Simulation summary

diffusion of the pair of substitutional Si and a vacancy on Ta sites along the Σ7 (21-30) twin boundary in WC-type TaN was studied in DFT (PBEsol) (remark: not checked against measurements; not relaxed in its magnetic state), where its minimum migration barrier over directions, relative to the bulk value equals -0.09 eV and its migration barrier in the easiest direction minus the bulk's, plus the segregation energy equals -1.59 eV.